DFT results

Mo3Te2Se2S2 (space group P3m1); r2SCAN+rVV10 (remark: has imaginary modes; without LO-TO splitting); top optical phonon 441 cm⁻¹